InN5Sc4 (I4/m, No. 87), under biaxial strain of -1.5% in the (001) plane
functional: r2SCAN
out-of-plane strain normal to (001): 1.018 %

Pt4SSe9Sn (P3m1, No. 156)
functional: rev-vdW-DF2
formation energy from the elements: -0.38 eV/atom

In3Ga3Sb2As4 (P3m1)
functional: r2SCAN
formation energy from the elements: -0.27 eV/atom

Hg3Ni6TaV2 (Cmmm, No. 65)
functional: BEEF-vdW
density of electronic states g(E) within roughly 0.4 eV on either side of the Fermi level: 0.997 states/eV per atom

AlRu2Ti3 (P4/mmm, No. 123), cell parameters taken from Ti3Cu2Al
functional: HSE06
bulk modulus B: 170 GPa

Lu2InSi2 (Immm)
functional: AM05
remark: doubtful: it includes the strain energy of another functional's geometry
formation energy from the elements: -0.65 eV/atom

Li2ReCl6 (P-31m)
functional: HSE06
remark: not the ground state
computed bandgap energy: 2.84 eV

Ba2LaO6Ru (P-1, No. 2)
functional: vdW-DF-cx
remark: doubtful: it includes the strain energy of another functional's geometry
formation energy from the elements: -2.74 eV/atom

GaB2As2Sb (Imm2)
functional: PET-OMat-S (machine-learned potential)
formation energy from the elements: 0.16 eV/atom

FePt2Zn (P4/mmm, No. 123), under biaxial strain of +1.2% in the (001) plane
functional: LDA
remark: doubtful
magnetocrystalline anisotropy energy (positive for an easy axis): 0.132 meV atom⁻¹
K_MCA (> 0 for an easy axis): 1.580 MJ/m³

GaNi3Pd4 (I4/mmm, No. 139)
functional: PBEsol
cell volume per atom: 12.9 Å³/atom

AsCl3 (P21/c, No. 14), P = 8 GPa
functional: evGW0@PBEsol
computed bandgap energy: 4.19 eV

Ba3HfMn2O9 (P-3m1, No. 164), strained +1.5% in shear between [0001] and [11-20]
functional: PBEsol+U
total magnetic moment per atom: 0.00 μ_B/atom

Co2Mn3Ni7 (Pmmm, No. 47), P = 4 GPa
functional: MEAM (force field)
cell volume per atom: 11.0 Å³/atom

TaGe2 (Pnma), +1.5% uniaxial strain along [100]
functional: r2SCAN
density of electronic states g(E) within roughly 0.4 eV on either side of the Fermi level: 0.427 states/eV per atom
strain energy: 2.495 meV atom⁻¹
longitudinal stress in uniaxial tension (+) or compression (−): 3.363 GPa

MgPbSSe (R3m, No. 160), uniaxially strained by +2.4% along [0001]
functional: PBEsol
remark: doubtful
one-third of the trace of the high-frequency dielectric tensor: 10.08
mean long-wavelength refractive index: 3.175

BFe4U (P6/mmm, No. 191)
functional: MACE-MPA-0 (machine-learned potential)
cell volume per atom: 12.3 Å³/atom

CH3F2NOS (P-1, No. 2), under biaxial strain of -1% in the (100) plane
functional: rVV10
strain energy: 0.130 meV atom⁻¹
average of the two in-plane principal stresses (tension taken as positive): -0.168 GPa

Ga5Lu4Sc (P4/mmm, No. 123)
functional: PET-OMat-S (machine-learned potential)
modulus of rigidity (Hill average): 21.61 GPa
isotropic Young's modulus in the Voigt–Reuss–Hill (VRH) scheme: 58.36 GPa
C11: 71.20 GPa
C12: 62.56 GPa
C13: 62.29 GPa
C33: 69.14 GPa

InRh2Ti2 (P4/mbm, No. 127)
functional: LDA
remark: doubtful: it includes the strain energy of another functional's geometry
formation energy from the elements: -0.62 eV/atom

Se5Ti3 (C2/c, No. 15), uniaxially strained by +3.6% along [010]
functional: r2SCAN
density of electronic states g(E) within roughly 0.4 eV on either side of the Fermi level: 0.698 states/eV per atom
strain energy: 8.027 meV atom⁻¹
longitudinal stress in uniaxial tension (+) or compression (−): 3.576 GPa

In2MgSrZn2 (P-3m1, No. 164)
functional: PBEsol
lowest optical phonon frequency at Γ (imaginary shown as negative): 44.28 1/cm

Ru4ZnGa5 (P4/mmm)
functional: PET-MAD-S 1.6 (machine-learned potential)
bulk modulus B: 162 GPa

FeGeMn (P63/mmc, No. 194), P = 6 GPa
functional: LDA
density of electronic states g(E) within roughly 0.2 eV on either side of the Fermi level: 0.763 states/eV per atom
electron spin polarization in an energy window around E_F: 1.79 %
max. atomic spin moment m_s: 2.069 μ_B

Mg2Pb3S5 (I4/mmm, No. 139)
functional: HISS+SOC
computed smallest valence-to-conduction band gap at the same k-point: 0.724 eV

Cs2LuScTe4 (R-3m, No. 166)
functional: HSE06
cell volume per atom: 37.3 Å³/atom

GaHfMg2 (P4/mmm, No. 123)
functional: RPA@r²SCAN
formation energy from the elements: -0.16 eV/atom

O8SnTa3 (P2, No. 3)
functional: r2SCAN
mass density: 8.530 g/cm3
mean distance to the closest neighbouring atom: 1.974 angstrom
cell length a: 4.912 angstrom
b: 5.872 angstrom
lattice constant c: 5.331 angstrom
conventional-cell β: 91.49 degrees

AsIn4Sb3 (Pc, No. 7)
functional: PBEsol
cell volume per atom: 33.0 Å³/atom

FeSnPb (Ima2), no spin
functional: LDA
computed bandgap energy: 0.00 eV

As2GeTi4Zr2 (Amm2, No. 38), P = 1.5 GPa
functional: AM05
density of electronic states g(E) within roughly 0.2 eV on either side of the Fermi level: 0.549 states/eV per atom

SrCl2 (P63/mmc)
functional: r²SCAN+D3(BJ)
computed bandgap energy: 4.33 eV
experiment: SrCl2 (Fm-3m): band gap 7.5 eV